Na₂BeSiO₄ (space group P2₁/c, #14); r²SCAN; static relative permittivity: 6.5